First-principles data

1. Sc2MoInC (P4/mmm): r²SCAN average volume per atom 17 Å3/atom